MgHfNiZn [F-43m, cubic] by GGA-PBEsol -> elastic constant C44 75.48 GPa, Drude plasma energy (mean over directions) 4.000 eV, resistivity times mean free path, ρλ (mean over directions) 14.25 10⁻¹⁶ Ω m², Poisson's ratio (Hill average) 0.300, longitudinal speed of sound in a polycrystal 4.641 km/s, transverse speed of sound in a polycrystal 2.482 km/s
SrScPd<sub>2</sub>Al [I-4m2, tetragonal] by MACE-MPA-0 (machine-learned potential) -> elastic constant C44 25.92 GPa, Poisson's ratio (Hill average) 0.315, longitudinal speed of sound in a polycrystal 4.010 km/s, transverse speed of sound in a polycrystal 2.084 km/s, elastic Debye temperature 247.6 K
Al5NP4 [I-4] by GFN1-xTB (tight binding) -> elastic constant C44 49.63 GPa, Poisson's ratio (Hill average) 0.280, Vickers hardness (empirical estimate) 5.685 GPa, longitudinal speed of sound in a polycrystal 7.268 km/s, transverse speed of sound in a polycrystal 4.019 km/s, elastic Debye temperature 495.8 K
In<sub>2</sub>SeBr<sub>6</sub> [I4/m, tetragonal] by GGA-PBEsol -> elastic constant C44 3.52 GPa, highest zone-centre vibration of the computed cell 212.7 cm⁻¹, Poisson's ratio (Hill average) 0.383, longitudinal speed of sound in a polycrystal 2.292 km/s, transverse speed of sound in a polycrystal 0.998 km/s, elastic Debye temperature 108.8 K